Q: What does r2SCAN meta-GGA give for the neutral point defect V_P in Nb2Hf2C2PN (I4/mmm) (32-atom supercell, referenced to the pure elements)?
A: The defect formation energy is -0.38 eV.

Q: What does MACE-MPA-0+D3(BJ) (machine-learned potential) give for the neutral point defect S_i in ordered MoS0.5Se1.5 (P3m1) (24-atom supercell, referenced to the pure elements)?
A: The defect formation energy is 1.55 eV.

Q: What does revPBE give for the neutral point defect V_Au in Sn2AuPd3 (P-3m1) (36-atom supercell, referenced to the pure elements) (remark: doubtful: it includes the strain energy of another functional's geometry)?
A: The defect formation energy is 0.30 eV.

Task: estimate the DFT (PBEsol) result for the neutral point defect Sb_As (site 3 of 3) in AlIn3As3Sb (R3m) (32-atom supercell, referenced to the pure elements) (remark: doubtful).
Answer: defect formation energy 0.29 eV

Q: What does PBE+D3(BJ) give for the neutral point defect Se_S in MoTaS2Se2 (P-6m2) (24-atom supercell, referenced to the pure elements)?
A: The defect formation energy is 0.60 eV.

Task: estimate the PBE+D3(BJ) result for the neutral point defect Mo_W in MoWS2Se2 (P3m1) (24-atom supercell, referenced to the pure elements).
Answer: defect formation energy -0.30 eV

Task: estimate the SevenNet-0 (machine-learned potential) result for the neutral point defect V_Ga in Ga4ZnMgO8 (F-43m) (28-atom supercell, referenced to the pure elements).
Answer: defect formation energy 8.85 eV

Task: estimate the vdW-DF2 result for the neutral point defect F_i in ZrWSb2Cl2 (P-6m2) (24-atom supercell, referenced to the pure elements) (remark: doubtful: it includes the strain energy of another functional's geometry).
Answer: defect formation energy -2.41 eV